{"formula": "monoclinic HfO2", "case": "C dopant on an O site paired with a La dopant on a Hf site, charge 0, spin 1/2, on the O site with 4 Hf at a mean 2.20 Å, about C1 symmetry, nucleus: O with 4 Hf at 2.12 to 2.35 Å, 2.6 Å from the atom with the most spin", "xc": "r2SCAN on HSE06 geometries", "electric quadrupole interaction constant eQV_zz/h of O-17 [MHz]": -1.40, "atomic spin population (Voronoi partitioning) [electrons]": 0.029}
{"formula": "alpha-Al2O3", "sg": "R-3c", "case": "C dopant on an Al site paired with a Ca dopant on an Al site, charge +1, spin 1/2, about C1 symmetry, nucleus: O with 3 Al at 1.78 to 1.94 Å, 2.2 Å from the atom with the most spin", "xc": "r2SCAN on HSE06 geometries", "remark": "a lower, rearranged state exists", "electric quadrupole interaction constant eQV_zz/h of O-17 [MHz]": 5.74, "atomic spin population (Voronoi partitioning) [electrons]": 0.253}
{"formula": "monoclinic ZrO2", "sg": "P21/c", "case": "C dopant on an O site paired with a Ca dopant on a Zr site, charge -1, spin 1/2, on the O site with 3 Zr at a mean 2.09 Å, about C1 symmetry, nucleus: O with 3 Zr at 2.06 to 2.10 Å, 2.77 Å from the atom with the most spin", "xc": "r2SCAN on HSE06 geometries", "electric quadrupole interaction constant eQV_zz/h of O-17 [MHz]": -0.68, "atomic spin population (Voronoi partitioning) [electrons]": 0.030}